1. NaEuGdH6 in P3: HSE calculated minimum direct band gap 1.72 eV
2. PtAu7Zn4 in P-1: r²SCAN calculated band-gap energy 0.00 eV
3. Li4MnAlO6 in C2: r2SCAN+U V_zz at the Mn nucleus 0.83 ×10²¹ V/m², Mn quadrupolar asymmetry parameter η_Q 0.08, absolute value of eQV_zz/h at the manganese nucleus 6.59 MHz, position of the highest-frequency peak in the manganese NQR spectrum 1.98 MHz, V_zz at the Al nucleus 0.25 ×10²¹ V/m², Al quadrupolar asymmetry parameter η_Q 0.52
4. YMgZnIn in F-43m: r²SCAN elastic modulus c11 90.8 GPa, elastic modulus c12 43.7 GPa, elastic modulus c44 36.9 GPa